First-principles data

[rVV10] CoPd4Zn (space group P4/mmm, #123): density of states within about 0.2 eV of the Fermi level = 0.827 states/eV per atom, spin polarisation near the Fermi level = -57.50 %, shear modulus (Hill average) = 53.22 GPa, Young's modulus (Hill average) = 143.5 GPa, elastic constant C11 = 232.1 GPa, elastic constant C12 = 91.83 GPa
[PBEsol] BaBi2Pd (space group Cmcm, #63): density of states within about 0.2 eV of the Fermi level = 0.347 states/eV per atom, shear modulus (Hill average) = 20.20 GPa, Young's modulus (Hill average) = 54.00 GPa, Poisson's ratio (Hill average) = 0.337, longitudinal speed of sound in a polycrystal = 2.994 km/s, transverse speed of sound in a polycrystal = 1.486 km/s
[LDA] MnV7 (space group I4/mmm, #139): density of states within about 0.2 eV of the Fermi level = 1.403 states/eV per atom
[LDA] MoS6SnV (space group P3m1, #156), P = 4 GPa: density of states within about 0.2 eV of the Fermi level = 0.488 states/eV per atom, largest spin moment on one atom = 0.000 μB
[PBEsol] GeV5 (space group Cmmm, #65), (100) biaxial strain, ε = -0.75%: density of states within about 0.2 eV of the Fermi level = 0.913 states/eV per atom, energy relative to the unstrained cell = 1.452 meV/atom, mean in-plane stress, positive in tension = -2.289 GPa
[LDA+SOC] Zr5Zn4Al (space group P4/mmm): density of states within about 0.2 eV of the Fermi level = 0.612 states/eV per atom
[PBEsol+SOC] MoP2 (space group C2/m, #12): density of states within about 0.2 eV of the Fermi level = 0.242 states/eV per atom
[r2SCAN] Nb2NiPt (space group P2/m): density of states within about 0.2 eV of the Fermi level = 0.942 states/eV per atom
[PBEsol] Mo5Ti (space group P-3m1, #164): density of states within about 0.2 eV of the Fermi level = 0.524 states/eV per atom
[SOGGA] Lu2AsO2 (space group I4/mmm): density of states within about 0.2 eV of the Fermi level = 0.143 states/eV per atom
[SCAN] V2Cr2C3 (space group C2/m), +1.5% biaxial strain in the (001) plane: density of states within about 0.2 eV of the Fermi level = 0.656 states/eV per atom
[vdW-DF2] CoGeMg (space group P4/nmm, #129), constrained to the CoGaGe lattice: density of states within about 0.2 eV of the Fermi level = 0.614 states/eV per atom, spin polarisation near the Fermi level = 19.38 %, largest spin moment on one atom = 0.279 μB
[r2SCAN] Cd2PbSiBi4 (space group I-42m): density of states within about 0.2 eV of the Fermi level = 0.296 states/eV per atom
[PBEsol] BiGd4S4Sb (space group P4/mmm, #123): density of states within about 0.2 eV of the Fermi level = 0.562 states/eV per atom, spin polarisation near the Fermi level = 0.34 %, largest spin moment on one atom = 6.906 μB
[WC] Mn3Fe3PtCo (space group P4mm): density of states within about 0.2 eV of the Fermi level = 1.500 states/eV per atom, spin polarisation near the Fermi level = -17.66 %, largest spin moment on one atom = 3.081 μB
[r2SCAN+rVV10] Ca2S2Se2Sn (space group I4/mmm, #139): density of states within about 0.2 eV of the Fermi level = 0.224 states/eV per atom